First-principles data

ordered WGe₀.₅Si₁.₅ [Amm2, #38] by PET-OMAD-S (machine-learned potential) → bulk elastic modulus 208 GPa
PbSnSe₂Te [R3m, #160], Sb substitutional on Te (Sb_Te), 1 in 7 by rVV10 → lattice parameter along the a axis 4.202 Å, cell parameter along the c axis 29.71 Å, mean dopant–neighbour distance over the 3 closest atoms 2.994 Å, ΔV/V (per-atom volumes) -0.035 %
Ru₂Al₃ [I4/mmm, #139], Pb substitutional on Al (Pb_Al) (next to 9 Al and 5 Ru), 1 in 15 by PBEsol → substitution energy E_sub 2.85 eV
HfVH₄ [R-3m, #166] by PBE → spin polarization near EF 8.72 %
cubic Laves phase NaAu₂, Ag substitutional on Au (Ag_Au), 1 in 16 by LDA (remark: doubtful: it includes the strain energy of another functional's geometry) → substitution energy E_sub 0.31 eV
zinc-blende InAs [F-43m], (110) surface, 13.1 Å film by LDA → electron affinity 4.56 eV [expt.: electron affinity = 4.9 eV (single crystal, (110) face, photoelectric threshold minus gap)]
HfTaZr₂Fe₈ [P3m1, #156] by r2SCAN (remark: doubtful: it includes the strain energy of another functional's geometry) → ΔH_mix relative to HfZrFe₄ (P-6m2) and TaZrFe₄ (P-6m2) 0.665 meV atom⁻¹
Ba₂SrTi₃O₉ [Amm2, #38], neutral vacancy on the Ti sublattice (V_Ti) (site 1 of 3), 30-atom cell, from the pure elements by PET-OMat-S (machine-learned potential) → energy of formation 13.94 eV
SnO, In substitutional on Sn (In_Sn) in a sheet, 5.56% In by PBEsol → work function φ 4.80 eV
PbSnI₄ [P2/m, #10], 2D form, 2 layers by PBEsol+D3 → electron affinity 3.90 eV
InAl3As4 [Amm2] by vdW-DF-C09 → me* 0.11 m_e
ZnPb₃O₄ [P4mm, #99], In substitutional on Pb (In_Pb) (site 3 of 3), 8.33% In by PBE+D3(BJ) → lattice parameter along the a axis 4.014 Å, cell parameter along the c axis 9.049 Å, mean dopant–neighbour distance over the 4 closest atoms 2.208 Å, ΔV/V (per-atom volumes) -0.757 %
(11-20)-oriented TiTaCN surface [R3m, #160], 4.6 Å film by PBEsol → work function φ 3.96 eV
TiCuAl₄ [I-4m2, #119] by PBE → lattice parameter along the a axis 3.913 Å, cell parameter along the c axis 23.68 Å
Na2AuAs [Cmcm], neutral Au vacancy, 32-atom cell by AM05 (remark: doubtful) → total magnetic moment per cell 0.297 μ_B, largest single-site spin moment (m_max) 0.046 μ_B
TaWN2 [P3m1], (11-20) surface, 9.0 Å film by PBEsol (remark: doubtful: it includes the strain energy of another functional's geometry) → surface energy per unit area 1.37 J m⁻²